Computed values

When a 5-layer stack of WSe2 in AbA CaC BcB CbC BcB stacking (stacking sequence read from the bottom up, capital letters denote anions) is calculated with rev-vdW-DF2 (remark: not checked against measurements), the vacuum-aligned VBM (upper-side vacuum) is -5.059 eV and the energy of the conduction band bottom with the top-side vacuum level set to zero is -4.036 eV. We ran r²SCAN+rVV10 on monolayer H-MoSTe (S-Mo-Te from bottom to top) on monolayer WSe2 with AbA CaC stacking (anion positions in capital letters, lowest plane first, strained to remove the lattice mismatch) (remark: not checked against measurements) and found that its zone-center VBM energy with the top-side vacuum level set to zero is -3.763 eV, its layer 1 character of the valence-band maximum (bottom layer = 1) is 68 %, its layer 2 character of the valence-band maximum (bottom layer = 1) is 32 %, its vacuum-aligned CBM at fractional position 0.56 along Γ→K (top-side vacuum reference) is -3.331 eV, its fraction of the CBM probability density in layer 1 from the bottom is 2 % and its fraction of the CBM probability density in layer 2 from the bottom is 98 %. When a bilayer of α-In2Se3 (fourfold side down) in AbBcA BcCaB stacking (stacking sequence read from the bottom up, capital letters denote anions) is calculated with rev-vdW-DF2 (remark: not checked against measurements; rough, as the gap is nearly or fully closed; a layer's own planes slip at some shifts, so it may keep its form only by symmetry), the vacuum-aligned VBM (upper-side vacuum) is -6.479 eV and the energy of the conduction band bottom with the top-side vacuum level set to zero is -6.524 eV. We ran rev-vdW-DF2 with spin-orbit coupling on ML PtS2 atop polar ML α-In2Se3 (2×2/√3×√3 interface, twist θ = 30°, polar sheet strained to commensurability, its P away from PtS2, contact on its CN = 6 side) (remark: not checked against measurements) and found that its valence band maximum relative to the vacuum above (at 0.73 of the way from Γ to K in the supercell's folded zone) is -6.305 eV, its layer 1 character of the valence-band maximum (bottom layer = 1) is 22 %, its layer 2 character of the valence-band maximum (bottom layer = 1) is 78 %, its conduction band minimum at the supercell Γ point relative to the vacuum level above is -5.760 eV, its fraction of the CBM probability density in layer 1 from the bottom is 94 % and its fraction of the CBM probability density in layer 2 from the bottom is 6 %.